Calculations on the Co-Pt compound Co₂Pt₉ (space group #164) with r²SCAN yield a shear modulus G of 66 GPa and an elastic modulus (E) of 181 GPa.

With r²SCAN, we obtain for MgPd₅Si (magnesium palladium silicide) (space group #123) a shear modulus G of 54 GPa and an elastic modulus (E) of 144 GPa.

With r²SCAN, we obtain for zinc tin phosphide (ZnSnP₂) (space group #8) a shear modulus G of 43 GPa and an elastic modulus (E) of 109 GPa.

With r²SCAN, we obtain for Hf2 La3 O12 Ru2 Sr1 (space group #1) a shear modulus G of 65 GPa and an elastic modulus (E) of 174 GPa.

With r²SCAN, we obtain for Mg2Cd15Al2Si6O32 (space group P-1) a shear modulus G of 38 GPa and an elastic modulus (E) of 104 GPa.

With r²SCAN+rVV10, we obtain for Ge1 La3 Li1 S7 (space group #173) a shear modulus G of 35 GPa and an elastic modulus (E) of 90 GPa.

Calculations on WReBe₃Si (tungsten rhenium beryllium silicide) (space group #186) with r²SCAN yield a shear modulus G of 149 GPa and an elastic modulus (E) of 372 GPa.

With r²SCAN+U+rVV10, we obtain for BaNi₇Co₂O₁₈ (barium nickel cobalt oxide) (space group #12) a shear modulus G of 36 GPa and an elastic modulus (E) of 92 GPa.